Calculated properties

According to r2SCAN, a neutral interstitial hydrogen atom (Hᵢ) in Hf₉In₂Al (space group P4/mmm) (24-atom cell) has a greatest distance moved by any host atom of 0.015 Å.
According to r2SCAN, a neutral mercury self-interstitial (Hgᵢ) in Hg₅ZnS₆ (space group P3m1) (36-atom cell) has a greatest distance moved by any host atom of 1.383 Å.
At the r2SCAN level, a neutral interstitial oxygen atom (Oᵢ) in HfMoPt₄Si₆ (space group Pm) (24-atom cell) shows a greatest distance moved by any host atom of 0.479 Å.
According to r2SCAN, a neutral interstitial fluorine atom (Fᵢ) in cubic BN (54-atom cell) has a greatest distance moved by any host atom of 0.686 Å.
According to r2SCAN, a neutral interstitial carbon atom (Cᵢ) in Ca₃Pt₂Ge₃ (space group P2₁/m) (32-atom cell) has a greatest distance moved by any host atom of 0.277 Å.
According to r2SCAN, a neutral sulfur vacancy (VS) (site 3 of 3) in La₃CrAlS₇ (space group P6₃) (24-atom cell) has a greatest distance moved by any host atom of 0.350 Å.
According to r2SCAN, a neutral interstitial krypton atom (Krᵢ) in Ti₂Ta₂GeSi (space group P4mm) (24-atom cell) has a greatest distance moved by any host atom of 2.271 Å.
At the r2SCAN level, neutral zirconium on the silver site (ZrAg) in Zr₂AuAg (space group P4mm) (32-atom cell) shows a greatest distance moved by any host atom of 0.087 Å.
According to r2SCAN, a neutral interstitial boron atom (Bᵢ) in Rh₈Pd (space group I4/mmm) (27-atom cell) has a greatest distance moved by any host atom of 0.121 Å.
At the PBEsol level, a neutral interstitial hydrogen atom (Hᵢ) in Mg₁₂Nd (space group C2/m) (26-atom cell) shows a greatest distance moved by any host atom of 0.081 Å.
At the r2SCAN level, a neutral selenium self-interstitial (Seᵢ) in Ni₃InSnSe₂ (space group R3̄m) (28-atom cell) shows a greatest distance moved by any host atom of 1.636 Å.
According to PBEsol, a neutral oxygen vacancy (VO) (next to 1 Ta) in Sr₂TaO₄ (space group I4/mmm) (35-atom cell) has a greatest distance moved by any host atom of 0.214 Å.
At the r2SCAN level, a neutral interstitial copper atom (Cuᵢ) in Cs₂SrMgBi₂ (space group P4̄m2) (24-atom cell) shows a greatest distance moved by any host atom of 0.576 Å.
At the HSE06 level, a neutral silicon self-interstitial (Siᵢ) in NaY₃SiS₇ (space group P6₃) (24-atom cell) shows a greatest distance moved by any host atom of 1.113 Å.
According to PBEsol, a neutral interstitial copper atom (Cuᵢ) in MgZn₇SSe₇ (space group Cm) (32-atom cell) has a greatest distance moved by any host atom of 0.223 Å.
According to PBEsol, a neutral interstitial hydrogen atom (Hᵢ) in In₂Ga₅As₆Sb (space group Cm) (42-atom cell) has a greatest distance moved by any host atom of 0.503 Å.
At the HSE06 level, a neutral arsenic self-interstitial (Asᵢ) in Cs₂Sr₂AsBi (space group P4mm) (24-atom cell) shows a greatest distance moved by any host atom of 0.867 Å.
At the PBEsol level, a neutral interstitial hydrogen atom (Hᵢ) in Fe₂Pd₇ (space group Fmmm) (27-atom cell) shows a greatest distance moved by any host atom of 0.054 Å.
According to r2SCAN, a neutral interstitial carbon atom (Cᵢ) in Sc₂NiIn (space group P4/mmm) (32-atom cell) has a greatest distance moved by any host atom of 0.289 Å.
According to r2SCAN, neutral palladium on the platinum site (PdPt) (next to 4 Pd and 8 Pt) in Pt₆PdNi (space group P4/mmm) (32-atom cell) (remark: doubtful: the cells may be in different spin or electronic states, so their differences needn't come from the stated change) has a greatest distance moved by any host atom of 0.021 Å.
According to r2SCAN, a neutral O interstitial in NaTi2Cl6 (space group P-31m) (27-atom cell) has a greatest distance moved by any host atom of 1.706 Å.
According to r2SCAN, a neutral interstitial hydrogen atom (Hᵢ) in TiV₅Sb₂ (space group P4̄m2) (32-atom cell) has a greatest distance moved by any host atom of 0.051 Å.
At the r2SCAN level, a neutral sulfur vacancy (VS) (site 4 of 4) in ScBiS₂ (space group P1) (32-atom cell) (remark: doubtful: a reported test of magnetic order or of stability may not show what is said of it) shows a greatest distance moved by any host atom of 1.827 Å.
At the r2SCAN level, a neutral interstitial hydrogen atom (Hᵢ) in TaNb₅P₆ (space group C2) (36-atom cell) shows a greatest distance moved by any host atom of 0.037 Å.